formula, symmetry, theory, result
Sc2IrZn16, No. 160, DFT (r2SCAN), "L* 79; CIELAB a* (+ red, − green) 1; b* (CIELAB color) 1; C* (CIELAB color) 2"
Gd3Al4CmO12, Pm, DFT (r2SCAN), ⟨V_Bader⟩(Gd) 13.5 Å³; ⟨V_Bader⟩(Al) 3.1 Å³; mean atomic basin volume of curium from Bader analysis 15.4 Å³; ⟨V_Bader⟩(O) 11.7 Å³